Computed values

CHF3 adsorbed on Si(111), with one H on each top Si atom, coverage 0.87 per nm², intact
functional: r2SCAN+rVV10
deformation energy of the surface: 0.00 eV
adsorbate deformation energy: 0.00 eV
adsorbate-surface interaction energy relative to the deformed fragments: -0.14 eV
nonlocal dispersion contribution to the adsorption energy: -0.11 eV
ZPE change on adsorption: 0.01 eV
maximum adsorbate vibrational wavenumber (harmonic approximation): 3095 cm-1